First-principles data

According to r²SCAN+U, Fe1 O6 S2 (space group P-1) has a first moment of the normalized iron partial phonon density of states of 192 cm⁻¹, a first moment of the normalized sulfur partial phonon density of states of 569 cm⁻¹ and a first moment of the normalized oxygen partial phonon density of states of 491 cm⁻¹.

At the r²SCAN+U level, Cr1 F4 Tl1 (space group C2/c) shows a first moment of the normalized thallium partial phonon density of states of 46 cm⁻¹, a first moment of the normalized chromium partial phonon density of states of 338 cm⁻¹ and a first moment of the normalized fluorine partial phonon density of states of 293 cm⁻¹.

At the DFT (r2SCAN) level, Gd2 S5 Sn1 (space group Pbam) shows a first moment of the normalized gadolinium partial phonon density of states of 102 cm⁻¹, a first moment of the normalized tin partial phonon density of states of 136 cm⁻¹ and a first moment of the normalized sulfur partial phonon density of states of 237 cm⁻¹.

According to DFT (r2SCAN), Al2 Mn1 S2 Se2 (space group C2) has a first moment of the normalized manganese partial phonon density of states of 159 cm⁻¹, a first moment of the normalized aluminum partial phonon density of states of 321 cm⁻¹, a first moment of the normalized selenium partial phonon density of states of 148 cm⁻¹ and a first moment of the normalized sulfur partial phonon density of states of 252 cm⁻¹.

At the DFT (r2SCAN) level, triclinic RuP4 shows a first moment of the normalized ruthenium partial phonon density of states of 214 cm⁻¹ and a first moment of the normalized phosphorus partial phonon density of states of 355 cm⁻¹.

At the DFT (r2SCAN) level, BaIr2B2 (space group I4/mmm) shows a first moment of the normalized barium partial phonon density of states of 88 cm⁻¹, a first moment of the normalized iridium partial phonon density of states of 147 cm⁻¹ and a first moment of the normalized boron partial phonon density of states of 517 cm⁻¹.

At the DFT (r2SCAN) level, Ir1 O12 Sr4 Ti3 (space group P4/m) shows a centroid of the phonon DOS of 322 cm⁻¹, a Debye characteristic temperature from the first moment of the phonon spectrum of 618 K, a largest gap in the phonon spectrum of 43 cm⁻¹, an E_ZPE of 59.9 meV per atom and a heat capacity per unit mass at constant volume and 298 K of 0.453 kJ/(kg K).

At the DFT (r2SCAN) level, O9 S2 Sb2 (space group P41212) shows a first moment of the normalized antimony partial phonon density of states of 138 cm⁻¹, a first moment of the normalized sulfur partial phonon density of states of 673 cm⁻¹ and a first moment of the normalized oxygen partial phonon density of states of 482 cm⁻¹.

At the r²SCAN+U level, Nb1 O6 Sr2 V1 (space group I4/m) shows a first moment of the normalized strontium partial phonon density of states of 125 cm⁻¹, a first moment of the normalized niobium partial phonon density of states of 263 cm⁻¹, a first moment of the normalized vanadium partial phonon density of states of 308 cm⁻¹ and a first moment of the normalized oxygen partial phonon density of states of 407 cm⁻¹.

According to DFT (r2SCAN), Li1 Sb1 Zn1 (space group F-43m) has a first moment of the normalized lithium partial phonon density of states of 290 cm⁻¹, a first moment of the normalized zinc partial phonon density of states of 119 cm⁻¹ and a first moment of the normalized antimony partial phonon density of states of 112 cm⁻¹.

According to DFT (r2SCAN), Bi2 Ir1 O6 (space group Pc) has a first moment of the normalized bismuth partial phonon density of states of 101 cm⁻¹, a first moment of the normalized iridium partial phonon density of states of 186 cm⁻¹ and a first moment of the normalized oxygen partial phonon density of states of 392 cm⁻¹.

According to DFT (r2SCAN), As1 Cu1 In2 S2 (space group I-4m2) has a centroid of the phonon DOS of 168 cm⁻¹, a Debye characteristic temperature from the first moment of the phonon spectrum of 323 K, a largest gap in the phonon spectrum of 42 cm⁻¹, an E_ZPE of 31.3 meV per atom and a heat capacity per unit mass at constant volume and 298 K of 0.323 kJ/(kg K).